Computed values

1. abstraction reaction Sn(CH3)4 + Cl → Sn(CH2)(CH3)3 + HCl in the gas phase: ωB97X-D3(BJ) Hirshfeld charge on the Sn in the first product 0.51 e, Cl-H distance (new bond in the second product) 1.28 Å, Cl-H Mayer bond order (new bond in the second product) 0.99, Hirshfeld charge on the Cl in the second product -0.13 e